Simulation summary

crystal & space group & case & theory & remark & formation enthalpy [eV] \\
\hline
rhombohedral GaCuPd2Sc4 & R-3m & neutral palladium on the scandium site (Pd_Sc) (8-fold site), vs. pure elements, 32 atoms/cell & GGA-PBEsol & - & 0.37 \\
hexagonal Al3CoTa2 & P63/mmc & neutral aluminum vacancy defect (Vac_Al), vs. pure elements, 36 atoms/cell & r²SCAN & - & 3.25 \\
tetragonal GaZr4Si & I422 & neutral zirconium vacancy defect (Vac_Zr), vs. pure elements, 24 atoms/cell & LDA & doubtful: it includes the strain energy of another functional's geometry & 4.27 \\
tetragonal InAg2La5 & I4/mcm & neutral lanthanum self-interstitial (La_i), vs. pure elements, 32 atoms/cell & r²SCAN & - & 1.00 \\
orthorhombic Ag5IrSc6 & Immm & neutral iridium on the scandium site (Ir_Sc) (next to 6 Ag, 2 Ir and 6 Sc), vs. pure elements, 24 atoms/cell & HSE06 & doubtful: it includes the strain energy of another functional's geometry & -0.61 \\
trigonal Sn3TiS8 & P3m1 & neutral sulfur on the tin site (S_Sn) (site 3 of 3), vs. pure elements, 48 atoms/cell & r2SCAN+D3(BJ) & doubtful: the cells may differ in a second way, such as a distortion that only some of them made, so their differences needn't come from the stated change & 3.25 \\
hexagonal Pd3Zr3Mg2 & P63/mcm & neutral palladium vacancy defect (Vac_Pd), vs. pure elements, 32 atoms/cell & GGA-PBEsol & - & 2.60 \\
Nb3Cr & Fm-3m & neutral Nb-on-Cr antisite, 32-atom cell, Nb-rich & LAK & doubtful: it includes the strain energy of another functional's geometry & 0.95 \\
hexagonal Nb5Ge3 & P63/mcm & neutral oxygen in an interstitial position (O_i), in the germanium-rich limit, using a cell of 32 atoms & GGA-PBEsol & - & -4.33 \\
anatase (TiO2) & - & neutral oxygen vacancy defect (Vac_O), in the oxygen-rich limit, using a cell of 30 atoms & WC & doubtful: it includes the strain energy of another functional's geometry & 5.40 \\
trigonal Pt2TiSSe5 & P3m1 & neutral platinum vacancy defect (Vac_Pt) (next to 6 Se), vs. pure elements, 36 atoms/cell & r²SCAN & doubtful: it includes the strain energy of another functional's geometry & 3.43 \\
Hf2Zr2TiN5 & I4mm & neutral Hf vacancy (site 1 of 2), 50-atom cell, from the pure elements & r²SCAN & - & 1.59 \\